DFT results

According to GGA-PBEsol, a neutral Se vacancy (site 1 of 2) in Zn4SSe2Te in I-4 (32-atom cell, from the pure elements) has a defect formation enthalpy ΔHf of 3.63 eV.
At the GGA-PBEsol level, a neutral Ge vacancy (V_Ge) (site 2 of 6) in triclinic Ge₁₁Si in P1, No. 1 (germanium-rich, 36 atoms/cell) (remark: doubtful) shows a defect formation enthalpy ΔHf of 2.44 eV.
At the r²SCAN level, neutral O in an interstitial position (Oᵢ) in orthorhombic NbSn₅ in Pmma, No. 51 (tin-rich, 24 atoms/cell) shows a defect formation enthalpy ΔHf of -1.94 eV.
According to MS2, a neutral Li antisite on the Si site (Li_Si) in orthorhombic Li₂SiO₃ in Cmc2₁, No. 36 (36 atoms per supercell, pure elements as reference) (remark: doubtful: it includes the strain energy of another functional's geometry) has a defect formation enthalpy ΔHf of 9.45 eV.
According to r2SCAN+rVV10, a neutral Ca antisite on the Pb site (Ca_Pb) in orthorhombic CaPbHf₂O₆ in Imm2, No. 44 (40 atoms per supercell, pure elements as reference) has a defect formation enthalpy ΔHf of -4.35 eV.
According to GGA-PBEsol, a neutral N vacancy (V_N) in tetragonal Y₄CNO₂ in I4/mmm, No. 139 (32 atoms per supercell, pure elements as reference) has a defect formation enthalpy ΔHf of 3.89 eV.
At the r2SCAN+D3(BJ)-ATM level, a neutral In vacancy (V_In) (site 4 of 8) in trigonal ordered InTe₀.₃₇₅Se₀.₅S₀.₁₂₅ in P3m1, No. 156 (48 atoms per supercell, pure elements as reference) shows a defect formation enthalpy ΔHf of 3.14 eV.
At the HSE level, a neutral Si vacancy (V_Si) (site 3 of 3) in tetragonal Ge₄Si₃ in I4̄m2, No. 119 (silicon-rich, 28 atoms/cell) (remark: doubtful: it includes the strain energy of another functional's geometry) shows a defect formation enthalpy ΔHf of 3.13 eV.